Formula  Symmetry  System  Method  Result
K3CdNi2F9  #164  -  r²SCAN+U  field gradient Vzz (Cd) -1.67 ×10²¹ V/m²; field gradient's asymmetry (Cd) 0.00; field gradient Vzz (Ni) 0.026 ×10²¹ V/m²; field gradient's asymmetry (Ni) 0.00; quadrupole coupling size (Ni) 0.100 MHz; highest NQR line (Ni) 0.050 MHz
TiNbNi  #69  -  DFT-r2SCAN  mean Bader charge (Ti) 1.17 e; mean Bader charge (Nb) 0.18 e; mean Bader charge (Ni) -1.35 e
Ag2ThCl6  #58  -  r²SCAN+rVV10  computed least direct gap 3.45 eV; computed band gap with spin-orbit coupling 3.43 eV
KGdMnTe3  Cmcm  -  r²SCAN+rVV10  largest spin moment within a sphere 7.03 μB; best other order less best altermagnet -10 meV per magnetic atom
SrAgVO4  #11  -  r²SCAN + SOC  valence spin splitting 0.00 meV; valence spin splitting coefficient α 0.00 eV Å; conduction spin splitting 0.00 meV; conduction spin splitting coefficient α 0.00 eV Å
Sc4FeGe8  #25  -  DFT-r2SCAN  energy of formation -0.48 eV/atom
Ti2Ir3In2  #166  -  DFT-r2SCAN  interband ε2 (3 eV) 23; interband ε2 (5 eV) 11
La4GaSbO  #63  121Sb Mössbauer effect  r²SCAN+rVV10  isomer shift against InSb (Sb) 1.43 mm/s; quadrupole coupling (Sb) -2.52 mm/s; field gradient Vzz (Sb) 5.76 ×10²¹ V/m²; field gradient's asymmetry (Sb) 0.13
Ra3PbO4  #12  -  DFT-r2SCAN  field gradient Vzz (Pb) -37.0 ×10²¹ V/m²; field gradient's asymmetry (Pb) 0.88
La16Co5Ir3  #8  -  DFT-r2SCAN  states at Fermi level with spin-orbit coupling 0.96 per eV per atom; cohesive energy with spin-orbit coupling 4.53 eV/atom
NASICON-type RbSn2(PO4)3  -  -  r²SCAN shifted to the HSE06 gap  refractive index at 589 nm (across c) 1.65; refractive index at 589 nm (along c) 1.66
MnPd5P  P4/mmm  -  DFT-r2SCAN  states at the Fermi level 0.25 per eV per atom
Ca2Pd7InP3  I-4m2  -  DFT-r2SCAN  mean Bader basin volume (Ca) 12.9 Å³; mean Bader basin volume (Pd) 18.6 Å³; mean Bader basin volume (In) 15.3 Å³; mean Bader basin volume (P) 17.4 Å³
Cu3NbTe2S2  #35  -  GW (G0W0 from r²SCAN)  computed least direct gap 2.18 eV; quasiparticle weight at valence top 0.73; quasiparticle weight at conduction bottom 0.74; computed band gap with spin-orbit coupling 1.66 eV; computed least direct gap with spin-orbit coupling 2.18 eV
LaGa2Al4  Cmmm  -  DFT-r2SCAN  states at the Fermi level per eV per atom of its element (La 5d) 0.70; states at the Fermi level per eV per atom of its element (La 4f) 0.14; states at the Fermi level per eV per atom of its element (Ga 4s) 0.042; states at the Fermi level per eV per atom of its element (Ga 4p) 0.39; states at the Fermi level per eV per atom of its element (Al 3p) 0.25
Na2MgNpSe4  #10  -  DFT-r2SCAN  distance to the next valence band of its spin 0.19 eV